Computed values

## Mg2TeSe (R3m, No. 160)
r2SCAN+rVV10 results
theoretical density: 3.58 g cm⁻³
E_hull (compound itself excluded from the hull): 38 meV atom⁻¹
E_coh: 3.42 eV per atom

## BiAlTeO6 (P312, No. 149)
r2SCAN meta-GGA results
theoretical density: 6.81 g cm⁻³
E_hull (compound itself excluded from the hull): -12 meV atom⁻¹
E_coh: 4.63 eV per atom

## TiVO3 (R3c, No. 161)
r2SCAN meta-GGA results
theoretical density: 4.77 g cm⁻³
E_hull (compound itself excluded from the hull): -24 meV atom⁻¹
E_coh: 6.56 eV per atom

## ZrNb5C5 (C2/m, No. 12)
r2SCAN meta-GGA results
theoretical density: 7.47 g cm⁻³
E_hull (compound itself excluded from the hull): 48 meV atom⁻¹
E_coh: 7.60 eV per atom
DOS at EF: 0.33 per eV per atom

## AuBr2 (P-1, No. 2)
r2SCAN+rVV10 results
theoretical density: 6.99 g cm⁻³
E_hull (compound itself excluded from the hull): 2 meV atom⁻¹
E_coh: 2.41 eV per atom

## BaPd2O4 (I4_1/a, No. 88)
r2SCAN meta-GGA results
theoretical density: 6.73 g cm⁻³
E_hull (compound itself excluded from the hull): 76 meV atom⁻¹
E_coh: 4.37 eV per atom
DOS at EF: 0.46 per eV per atom

## ScHfN2 (P4/mmm, No. 123)
r2SCAN meta-GGA results
theoretical density: 9.14 g cm⁻³
E_hull (compound itself excluded from the hull): -5 meV atom⁻¹
E_coh: 7.10 eV per atom
DOS at EF: 0.21 per eV per atom

## CaNb2O6 (Pbcn, No. 60)
r2SCAN meta-GGA results
theoretical density: 4.72 g cm⁻³
E_hull (compound itself excluded from the hull): -34 meV atom⁻¹
E_coh: 6.68 eV per atom
experimental value: density = 4.72 g/cm³